{"formula": "titanium(IV) oxide (TiO2)", "sg": "I41/amd", "case": "anatase structure, in shear on (011) along [100], other stresses relaxed", "xc": "DFT (r2SCAN)", "τ_true at shear strain γ = 14.9% [GPa]": 8.90, "τ_true at shear strain γ = 15.3% [GPa]": 8.73, "τ_true at shear strain γ = 15.8% [GPa]": 4.66, "τ_true at shear strain γ = 17.5% [GPa]": 5.70}
{"formula": "carborundum (SiC)", "sg": "P63mc", "case": "wurtzite structure, in shear on (10-10) along [-12-10], other stresses relaxed", "xc": "RPBE", "τ_true at shear strain γ = 1.4% [GPa]": 2.70, "τ_true at shear strain γ = 3.5% [GPa]": 6.73, "τ_true at shear strain γ = 7% [GPa]": 13.2, "τ_true at shear strain γ = 10.5% [GPa]": 19.2, "τ_true at shear strain γ = 14% [GPa]": 24.6, "τ_true at shear strain γ = 17.5% [GPa]": 29.1}
{"formula": "beryllium (Be)", "sg": "P63/mmc", "case": "in shear on (0001) along [2-1-10], other stresses relaxed", "xc": "DFT (r2SCAN)", "τ_true at shear strain γ = 17.5% [GPa]": 20.1, "τ_true at shear strain γ = 19.2% [GPa]": 19.4, "τ_true at shear strain γ = 21% [GPa]": 18.0}
{"formula": "zirconium trialuminide (ZrAl3)", "sg": "I4/mmm", "case": "D023 structure, in shear on (001) along [010], other stresses relaxed", "xc": "RPBE", "τ_true at shear strain γ = 1.4% [GPa]": 1.12, "τ_true at shear strain γ = 3.5% [GPa]": 2.79, "τ_true at shear strain γ = 7% [GPa]": 5.43, "τ_true at shear strain γ = 10.5% [GPa]": 7.73, "τ_true at shear strain γ = 14% [GPa]": 9.47, "τ_true at shear strain γ = 17.5% [GPa]": 10.7}